Simulation summary

Formula  Symmetry  Case  Theory  Remark  Result
non-crystalline In-Ga oxide of metal composition In:Ga = 1:5  -  Ga atom (bonded to 5 O; 3.49 Å from the defect) at interstitial H (charge +1; as a hydroxyl; nearest metals Ga at 2.3 Å, Ga at 2.6 Å, Ga at 2.6 Å, Ga at 2.7 Å and Ga at 2.9 Å)  HSE06 on r2SCAN geometries  such values missed their lab check; a learned potential made the glass  C_Q(⁷¹Ga) 9.8 MHz
PtAl2  Fm-3m  fluorite-type structure, in tension along [110], other stresses relaxed  RPBE  the same calculation in r2SCAN missed its lab check; in r2SCAN an instability sets in before the peak  tensile σ_ideal (first true-stress peak) 21.0 GPa
non-crystalline In-Ga oxide of metal composition In:Ga = 1:1  -  O atom (bonded to 2 In and 1 Ga at 1.84 to 2.18 Å) (the higher in coupling of 2 such), pristine structure from quench run 3  r2SCAN with semicore states  such values missed their lab check; a learned potential made the glass; the sign means little, as η is near 1  ¹⁷O C_Q 4.67 MHz
H_i near the a-HfO2/1L-WS2 interface  -  0.4 Å into the monolayer WS2 from interface 2, bonded to 1 O at charge +1, bonded to 1 Hf at charge -1, Fermi level at the VBM of monolayer WS2, against H2 molecules  r2SCAN+rVV10  one site in one model; not checked against measurements  formation energy of the defect with charge q = +1 -1.91 eV; formation energy of the defect with charge q = 0 1.82 eV; formation energy of the defect with charge q = -1 2.44 eV
gaseous NiMe2⁻  -  doublet, anion of: dimethylnickel  ωB97X-D3(BJ)  -  ZPE correction 1.827 eV
a-SiO2 (4.1 OH/nm²)  -  reaction PH3 → PH2* + H* (with the H going to the surface's O, opening one of the surface's Si-O bonds), 1.45 nm² surface unit cell  ωB97M-V//r2SCAN+rVV10  not checked against measurements; one patch of a glass that a learned potential made; the slab has a lower form  reaction energy from the separated reactants to the adsorbed products 0.71 eV
5-layer stack of MoS2 in AbA BcB CaC AcA CbC stacking  -  bottom-up stacking notation, uppercase anions  r2SCAN+rVV10  not checked against measurements  zone-center VBM energy with the top-side vacuum level set to zero -5.588 eV; layer-resolved VBM weight (layer 1, numbered bottom to top) 2 %; layer-resolved VBM weight (layer 2, numbered bottom to top) 16 %; layer-resolved VBM weight (layer 3, numbered bottom to top) 36 %; layer-resolved VBM weight (layer 4, numbered bottom to top) 34 %; layer-resolved VBM weight (layer 5, numbered bottom to top) 11 %
BCl3 on unpassivated AlN(10-10)  -  adsorbed as the whole molecule, 1.08 per square nanometre  rev-vdW-DF2//r2SCAN+rVV10  not checked against measurements; at best metastable, as a reacted form is lower in r2SCAN+rVV10  ΔE_ads (negative means binding) -0.63 eV
p(2×1)-O/Mo(110) (0.5 ML, threefold hollow)  -  C atom (bonded to 3 H and N; one of 8 alike) of intact adsorbed Sn(NMe2)4, θ = 0.89 nm⁻²  r2SCAN ΔSCF on r2SCAN+rVV10 geometries  not checked against measurements; the hole is probably overscreened in this small cell; a charge-transfer final state, so the main line may lie higher  vacuum-referenced C 1s binding-energy shift (using the adsorbate-free surface work function) relative to C bonded to 3 H and N in gaseous Sn(NMe2)4 -0.06 eV; final-state (screening) part of the C 1s shift (relative to C bonded to 3 H and N in gaseous Sn(NMe2)4, after adding the adsorbate-free surface's work function) -1.19 eV
zinc indium gallium oxide ZnInGaO4  R3m  Zn-site Sb, ordered host, defect in charge state +1  HSE  its small supercell probably lowers the symmetry  d_NN(Sb–O) 2.04 Å; spring constant for stretching between antimony and the closest oxygen atom 11.0 eV/Å²; d(Sb–O) for the 2nd closest O atom 2.12 Å; radial Sb–O force constant k_r (2nd closest neighbouring O atom) 6.5 eV/Å²; Sb–O distance (3rd nearest O atom) 2.12 Å; Sb–O stretching force constant for the 3rd nearest O atom 4.3 eV/Å²
a-Si3N4 with 4.3 NH2/nm² and 4.3 NH/nm²  -  bis(acetylacetonato)dioxomolybdenum adsorbed on a full inhibitor layer of acetic acid (bound by AcOH + NH2* → C2H3O2* + NH3; 4.3 per nm²), 10 Pa gas pressure, 1.16 nm² cell  transition-state theory on optB88-vdW//r2SCAN+rVV10  not checked against measurements; one patch of a glass that a learned potential made; the slab has a lower form; with estimated vibrations  log10 of the fractional coverage of physisorbed or chemisorbed intact molecules in equilibrium with the gas at 250 °C, not counting reactions -3.4
Ni(CO)/NiSi(010) (Ni/Si-terminated, axis convention b < a < c)  -  -  r2SCAN+rVV10//rev-vdW-DF2  the same calculation in rev-vdW-DF2 missed its lab check  formation energy referenced to solid Ni and gas-phase CH4, H2O and H2 0.75 eV
the aqueous cleavage of the Si-C bond of Si(OH)3-CH2Cl (a cluster model of a low-k film, as made or after a plasma) by HF2⁻  -  3 further explicit waters, etchant at 1 mol/L, associative path  LC-ωPBE-D3(BJ)/SMD//B3LYP-D4  this method missed its lab check; the change with temperature is unreliable  per-bond log10 TST rate (rate in s⁻¹) for 1 M etchant at T = 80 °C -10.7
solution equilibrium HCN ⇄ CN⁻ + H⁺ (solvent: water)  -  ligand, in any protonation state: cyanide  DLPNO-CCSD(T)/CBS//B3LYP-D4 plus ωB97M-V/SMD solvation with no outer waters and a literature proton hydration energy  the same calculation in ωB97M-V/SMD missed its lab check; the method's mean absolute error on like measurements is 3.2 log units  acid dissociation constant (pKa) at 25 °C 13.0
OH⁻ attack on an In(OH)2(H2O)-OIn(OH)2(H2O) cluster representing In2O3 with In–O bond rupture in aqueous medium  -  hydrolysis in 1 M etchant with 3 extra explicit solvent waters  ωB97M-V/SMD//B3LYP-D4  this method missed its lab check; includes the metal's uptake of water; the metal may hold too few waters; forms with a further bridge, which can be much lower, were left out  G_rel of the reactant complex (RC) at 25 °C, with the infinitely separated reactants set to zero -62.7 kJ/mol; ΔG‡ (In–O cleavage, 25 °C, vs. separated reactants) -36.1 kJ/mol; G(product complex) − G(separated reactants) at 25 °C -39.2 kJ/mol
gaseous Ir(CO)2(NO)  -  name: dicarbonyl(nitrosyl)iridium  PBE0-D3(BJ)//ωB97X-D3(BJ)  not checked against measurements  ionization energy without geometry relaxation 9.03 eV; adiabatic ionisation potential (AIP) 8.57 eV; EA_v 2.03 eV; adiabatic EA 2.26 eV; E(neutral) − E(anion) at the anion's equilibrium geometry 2.46 eV